With DFT (PBEsol), we obtain for NaPS3 (P21/m) a computed widest gap near the Fermi level of 1.941 eV and a computed gap between filled and empty levels of 1.941 eV.
Calculations on Rh5NiAl4 (P4/mmm) with DFT (PBEsol) yield a formation energy of -0.85 eV per atom.